| compound | case | theory | remark | shift of the top interface's electron barrier from the stoichiometric interface's [eV] |
|---|---|---|---|---|
| MFM capacitor at V = 0 (film: Pca21 Hf0.5Zr0.5O2 (001), both electrodes: Mo (110)) | 8 cation layers thick, ordered alloy, bcc Mo strained to match the film, abrupt interfaces, single domain, polarization relative to cubic fluorite, 1/2 extra H per outermost cation at the top interface, P pointing away from that interface | r2SCAN+rVV10 | not checked against measurements | -0.06 |